Simulation summary

Compound & System & Method & Remark & Shortest adsorbate–surface O–Hf distance [angstrom] & Shortest H-bond donated by the adsorbate (O–H···O, H···acceptor distance) [angstrom] & Largest change in oxygen-hydrogen bond length on adsorption [angstrom] & Largest change in carbon-oxygen bond length on adsorption [angstrom] & Largest change in carbon-hydrogen bond length on adsorption [angstrom] \\
\hline
HCOOH adsorbate on hydroxylated monoclinic HfO$_{2}$($\bar{1}$11) with surface densities of 2.3 nm⁻² terminal OH, 2.3 nm⁻² bridging OH and 2.3 nm⁻² H$_{2}$O & molecular adsorption, coverage 0.76 nm⁻² & r2SCAN+rVV10 & at best metastable, as a reacted form is lower in r2SCAN+rVV10 & 2.22 & 1.34 & 0.140 & -0.069 & -0.002 \\